- ordered In0.25Al0.75N [Cm]: r2SCAN shifted to the HSE06 gap n (E ∥ b, λ = 589 nm) 2.14, n(589 nm) at 17° from c 2.17, refractive index at 589 nm in a direction 45° from the a axis 2.22
- CaAgCu2F8 [I-4]: r2SCAN shifted to the HSE06 gap n∞ 1.78, high-frequency dielectric constant 3.19, refractive index at 589 nm 1.98, optical anisotropy Δn in the long-wavelength limit 0.306, optical anisotropy Δn (589 nm) 0.388, optical absorption edge at 1 μm⁻¹ (direct transitions only) 2.39 eV
- NaEuAlH6 [F-43m]: r²SCAN Eu 5d PDOS per atom integrated over occupied states 1.5, band center ε_5d − E_VBM of occupied Eu states -5.04 eV, Eu 4f PDOS per atom integrated over occupied states 7.0, band center ε_4f − E_VBM of occupied Eu states -0.33 eV, Al 3p PDOS per atom integrated over occupied states 2.1, band center ε_3p − E_VBM of occupied Al states -5.75 eV
- ordered Hg0.5Cd0.5O [R-3m]: r²SCAN elastic constant C11 105 GPa, elastic constant C12 56.7 GPa, elastic constant C13 81.8 GPa, elastic constant C33 288 GPa, elastic constant C44 -0.1 GPa, elastic constant C14 1.7 GPa